formula; symmetry; case; functional; mean radial displacement of the defect's first coordination shell (positive outward) [Å]; largest host-atom relaxation distance [Å]
WMoSSe3; Pmn2_1; neutral Mo-on-S antisite defect, 24-atom cell; rVV10; -0.045; 0.075
Al3GaP4; P-43m; neutral P vacancy, 32-atom cell; GGA-PBE; -0.174; 0.222